DFT results

Task: estimate the BEEF-vdW result for InGeTe2 [R-3m, rhombohedral] ((0001) biaxial strain, ε = -1.5%).
Answer: density of states within about 0.2 eV of the Fermi level 0.455 states/eV per atom, mean Fermi velocity 6.684 10⁵ m/s and mean in-plane stress, positive in tension -0.882 GPa

Q: What does r²SCAN give for RuSn2 intermetallic [I4/mcm, tetragonal] ((110) biaxial strain, ε = -2%) (remark: without LO-TO splitting)?
A: The highest zone-center phonon is 247 cm⁻¹.

Task: estimate the PET-MAD-S 1.6 (machine-learned potential) result for In2Al2PAs3 [P3m1, trigonal] ((10-10) biaxial strain, ε = -1.2%).
Answer: energy relative to the unstrained cell 2.642 meV/atom and mean in-plane stress, positive in tension -1.488 GPa

Q: What does WC give for Ba3MgC4N8 [R-3m, rhombohedral] (remark: doubtful: it includes the strain energy of another functional's geometry)?
A: The formation energy is -0.7 eV per atom.

Q: What does r²SCAN give for SnPbGe2 [Pmc21] (-1.6% biaxial strain in the (001) plane)?
A: The longest distance from Sn to its first shell of neighbours is 2.663 Å and the strain normal to the (001) plane is 0.671 %.

Task: estimate the LDA result for Mg2GeSi [Amm2, orthorhombic].
Answer: density of states within about 0.2 eV of the Fermi level 0.328 states/eV per atom

Q: What does MACE-MPA-0 (machine-learned potential) give for Rb2Na2ZrS3Se [P1, triclinic]?
A: The formation energy is -1.3 eV per atom.

Q: What does rVV10 give for zirconium tin platinum selenide (ZrSnPt3Se10) [P3m1, trigonal] (pressurized to 1.5 GPa) (remark: without LO-TO splitting)?
A: The highest zone-center phonon is 244 cm⁻¹.